Q: What does r²SCAN ΔSCF on HSE06 geometries give for an In atom (bonded to 6 O at 2.09 to 2.42 Å; 6.1 Å into the amorphous InGaZnO4 from the interface) in a stack of amorphous SiO2 on amorphous InGaZnO4 (model 2) (remark: atoms' shifts narrowly missed their lab check; one small model of the interface)?
A: The In 3d BE shift (reference: mean peak position inside the amorphous InGaZnO4 film) is 0.42 eV.

Q: What does HSE06 ΔSCF on r²SCAN geometries give for an In atom (with a share of the trapped electrons; neighbours O at 2.11, 2.23, 2.27 and 2.46 Å; nearest metal Ga at 2.66 Å; 4.24 Å from the defect) at interstitial H (charge -1; as a hydroxyl; nearest metals Ga at 2.4 Å, Ga at 2.5 Å, Ga at 2.9 Å, In at 3.1 Å and Ga at 3.3 Å) in amorphous multicomponent oxide with In, Ga and Zn cations in a mole ratio of 1:4:1 (remark: not checked against measurements; a learned potential made the glass; metals trap two of the electrons, and in HSE06 such forms are almost never as stable as charge +1; without the cell's charged background, about 0.2 eV higher per unit of positive charge)?
A: The EB(In 3d) − ⟨EB(In 3d, defect-free film)⟩ is -0.86 eV.

Q: What does LAK ΔSCF on r²SCAN geometries give for an In atom (with a share of the trapped electrons; neighbours O at 2.01, 2.10 and 2.22 Å; nearest metal Ga at 2.49 Å; 2.19 Å from the defect) at an O vacancy (charge 0; the missing O was bonded to 1 In and 2 Ga; nearest metals Ga at 1.6 Å, Ga at 1.8 Å, In at 2.2 Å, Ga at 3.2 Å and Ga at 3.5 Å) in amorphous In-Ga oxide (In:Ga = 1:2) (remark: not checked against measurements; a learned potential made the glass)?
A: The EB(In 3d) − ⟨EB(In 3d, defect-free film)⟩ is -0.32 eV.

Q: What does LAK ΔSCF on r²SCAN geometries give for an In atom (neighbours O at 2.10, 2.15, 2.20, 2.21, 2.22 and 2.23 Å; nearest metal In at 3.20 Å; 2.76 Å from the defect) at interstitial H (charge +1; as a hydroxyl; nearest metals In at 2.5 Å, In at 2.5 Å, In at 2.6 Å, In at 2.7 Å and In at 2.8 Å) in am-In2O3 (remark: not checked against measurements; a learned potential made the glass; without the cell's charged background, about 0.2 eV higher per unit of positive charge)?
A: The EB(In 3d) − ⟨EB(In 3d, defect-free film)⟩ is -0.15 eV.

Task: estimate the HSE06 ΔSCF on r²SCAN geometries result for an In atom (neighbours O at 2.08, 2.13, 2.13 and 2.27 Å; H at 1.84 Å; nearest metal In at 3.31 Å; 1.84 Å from the defect) at an O vacancy holding one H (charge +1; as H on metal; the missing O was bonded to 4 In; nearest metals In at 2.1 Å, In at 2.2 Å, In at 2.3 Å, In at 2.6 Å and In at 3.5 Å) in amorphous multicomponent oxide with In, Ga and Zn cations in a mole ratio of 10:1:1 (remark: not checked against measurements; a learned potential made the glass; without the cell's charged background, about 0.2 eV higher per unit of positive charge).
Answer: EB(In 3d) − ⟨EB(In 3d, defect-free film)⟩ 0.34 eV

Q: What does HSE06 ΔSCF on r²SCAN geometries give for a metal with a share of the trapped electrons at an O vacancy (charge 0) in amorphous multicomponent oxide with In, Ga and Zn cations in a mole ratio of 2:1:2 (remark: not checked against measurements; a learned potential made the glass; some sites may ionize in a larger cell)?
A: The site-averaged In 3d CLS (12 In sites, site BE minus mean In BE in the defect-free film) is -0.38 eV, the minimum In 3d core-level binding-energy shift over 12 In sites (relative to the In mean in the defect-free film) is -0.78 eV, the In 3d core-level binding energy shift relative to the In average in the defect-free film (maximum over 12 sites where the atom is In) is -0.05 eV, the dispersion (1 s.d.) of indium 3d core-level shifts among the 12 such sites occupied by indium is 0.27 eV, the mean In 3d core-level binding-energy shift over the 7 sites bonded to 4 O (relative to the In mean in the defect-free film) is -0.29 eV and the mean In 3d core-level binding-energy shift over the 3 sites bonded to 5 O (relative to the In mean in the defect-free film) is -0.37 eV.

Task: estimate the LAK ΔSCF on r²SCAN geometries result for an In atom (with a share of the trapped electrons; neighbours O at 2.15, 2.26, 2.29, 2.38 and 2.65 Å; nearest metal In at 3.04 Å; 4.92 Å from the defect) at an O vacancy holding one H (charge -1; as H on metal; the missing O was bonded to 3 In and 1 Zn; nearest metals In at 1.7 Å, Zn at 2.1 Å, In at 2.5 Å, In at 2.6 Å and In at 3.4 Å) in amorphous multicomponent oxide with In, Ga and Zn cations in a mole ratio of 5:1:3 (remark: not checked against measurements; a learned potential made the glass; it may ionize in a larger cell; metals trap two of the electrons, and in HSE06 such forms are almost never as stable as charge +1; without the cell's charged background, about 0.2 eV higher per unit of positive charge).
Answer: EB(In 3d) − ⟨EB(In 3d, defect-free film)⟩ -0.20 eV

Q: What does HSE06 ΔSCF on r²SCAN geometries give for an In atom (with a share of the trapped electrons; neighbours O at 2.24, 2.24, 2.26, 2.26 and 2.30 Å; nearest metal In at 3.07 Å; 1.87 Å from the defect) at an O vacancy (charge 0; the missing O was bonded to 3 In; nearest metals In at 1.3 Å, In at 1.9 Å, In at 2.6 Å, In at 3.6 Å and Zn at 3.8 Å) in amorphous multicomponent oxide with In, Ga and Zn cations in a mole ratio of 3:1:2 (remark: not checked against measurements; a learned potential made the glass)?
A: The EB(In 3d) − ⟨EB(In 3d, defect-free film)⟩ is -0.26 eV.

Task: estimate the r²SCAN ΔSCF result for an In atom (with a share of the trapped electrons; neighbours O at 2.07, 2.11, 2.26 and 2.33 Å; nearest metal In at 3.05 Å; 2.78 Å from the defect) at interstitial H (charge -1; as a hydroxyl; nearest metals Zn at 2.4 Å, Zn at 2.5 Å, In at 2.6 Å, In at 2.6 Å and In at 2.8 Å) in amorphous In-Zn oxide (In:Zn = 1:2) (remark: not checked against measurements; a learned potential made the glass; it may ionize in a larger cell; metals trap two of the electrons, and in HSE06 such forms are almost never as stable as charge +1; includes a lasting rearrangement of the glass; without the cell's charged background, about 0.2 eV higher per unit of positive charge).
Answer: EB(In 3d) − ⟨EB(In 3d, defect-free film)⟩ -0.53 eV

Task: estimate the HSE06 ΔSCF on r²SCAN geometries result for an In atom (neighbours O at 2.14, 2.20, 2.21, 2.33, 2.41 and 2.48 Å; H at 1.84 Å; nearest metal In at 3.33 Å; 1.84 Å from the defect) at interstitial H (charge -1; as H on metal; nearest metals In at 1.8 Å, In at 2.0 Å, Ga at 2.8 Å, In at 3.0 Å and Ga at 3.7 Å) in amorphous In-Ga oxide (In:Ga = 3:1) (remark: not checked against measurements; a learned potential made the glass; usually not the lowest form at this charge; without the cell's charged background, about 0.2 eV higher per unit of positive charge).
Answer: EB(In 3d) − ⟨EB(In 3d, defect-free film)⟩ -0.29 eV

Q: What does HSE06 ΔSCF on r²SCAN geometries give for an In atom (with a share of the trapped electrons; neighbours O at 2.10, 2.18, 2.35 and 2.52 Å; nearest metal Ga at 2.77 Å; 2.86 Å from the defect) at interstitial H (charge -1; as a hydroxyl; nearest metals Ga at 2.4 Å, Zn at 2.6 Å, Ga at 2.6 Å, Ga at 2.6 Å and In at 2.9 Å) in amorphous In-Ga-Zn oxide (In:Ga:Zn = 2:1:1) (remark: not checked against measurements; a learned potential made the glass; the structure isn't a minimum in HSE06; metals trap two of the electrons, and in HSE06 such forms are almost never as stable as charge +1; includes a lasting rearrangement of the glass; without the cell's charged background, about 0.2 eV higher per unit of positive charge)?
A: The EB(In 3d) − ⟨EB(In 3d, defect-free film)⟩ is 0.17 eV.

Q: What does HSE06 ΔSCF on r²SCAN geometries give for an In atom (with a share of the trapped electrons; neighbours O at 2.11, 2.18, 2.19, 2.44 and 2.58 Å; nearest metal Ga at 2.72 Å; 1.71 Å from the defect) at an O vacancy (charge 0; the missing O was bonded to 2 In and 1 Ga; nearest metals Ga at 1.6 Å, In at 1.7 Å, In at 2.5 Å, In at 3.5 Å and In at 3.5 Å) in amorphous InGaZnO4 quenched at 270 K/ps (remark: not checked against measurements; a learned potential made the glass)?
A: The EB(In 3d) − ⟨EB(In 3d, defect-free film)⟩ is -0.08 eV.